DFT results

## Sc2Rh3Zn in P-3m1, #164
r2SCAN results
interband ε2 at 3 eV: 10
interband ε2 at 5 eV: 14

## Nb2Cr3Al in R-3m, #166
r2SCAN results
interband ε2 at 0.5 eV: 71
interband ε2 at 0.75 eV: 57
interband ε2 at 1 eV: 55
interband ε2 at 1.25 eV: 45
interband ε2 at 1.5 eV: 39
interband ε2 at 2 eV: 32

## Y2IrSn2 in C2/m
r2SCAN results
interband ε2 at 3 eV: 14
interband ε2 at 5 eV: 8.9

## HfZr6Bi2 in P-62m, #189
r2SCAN results
interband ε2 at 3 eV: 15
interband ε2 at 5 eV: 12

## BaAgBi in P-6m2, #187
r²SCAN+rVV10 results
interband ε2 at 3 eV: 11
interband ε2 at 5 eV: 4.7

## Pd5Pt2In2 in C2/m, #12
r2SCAN results
interband ε2 at 3 eV: 9.8
interband ε2 at 5 eV: 5.8

## La6GeS5 in C2/m, #12
r²SCAN+rVV10 results
interband ε2 at 3 eV: 4.3
interband ε2 at 5 eV: 4.5

## HoSnGe in Cmcm, #63
r2SCAN results
interband ε2 at 3 eV: 17
interband ε2 at 5 eV: 9.3

## Hf2Ni2Be15 in R-3m
r2SCAN results
interband ε2 at 0.5 eV: 101
interband ε2 at 0.75 eV: 49
interband ε2 at 1 eV: 40
interband ε2 at 1.25 eV: 31
interband ε2 at 1.5 eV: 25
interband ε2 at 2 eV: 16

## Co3RhAl4 in P4/mmm, #123
r2SCAN results
interband ε2 at 0.5 eV: 47
interband ε2 at 0.75 eV: 29
interband ε2 at 1 eV: 22
interband ε2 at 1.25 eV: 20
interband ε2 at 1.5 eV: 18
interband ε2 at 2 eV: 15

## La5AlSe4 in I4/m, #87
r²SCAN+rVV10 results
interband ε2 at 3 eV: 4.1
interband ε2 at 5 eV: 6.8

## Ca3Pt2Si4 in C2/m, #12
r2SCAN results
interband ε2 at 3 eV: 12
interband ε2 at 5 eV: 5.8

## La6Co2Ru in C2/m, #12
r2SCAN results
interband ε2 at 0.5 eV: 60
interband ε2 at 0.75 eV: 46
interband ε2 at 1 eV: 34
interband ε2 at 1.25 eV: 30
interband ε2 at 1.5 eV: 28
interband ε2 at 2 eV: 25

## YAg4Zn in C2/m, #12
r2SCAN results
interband ε2 at 3 eV: 9.9
interband ε2 at 5 eV: 5.2

## Hf3P2 in Pnma
r2SCAN results
interband ε2 at 0.5 eV: 54
interband ε2 at 0.75 eV: 35
interband ε2 at 1 eV: 33
interband ε2 at 1.25 eV: 26
interband ε2 at 1.5 eV: 25
interband ε2 at 2 eV: 19

## LiRh2Ga in Fm-3m, #225
r2SCAN results
interband ε2 at 0.5 eV: 29
interband ε2 at 0.75 eV: 16
interband ε2 at 1 eV: 11
interband ε2 at 1.25 eV: 13
interband ε2 at 1.5 eV: 8.2
interband ε2 at 2 eV: 6.8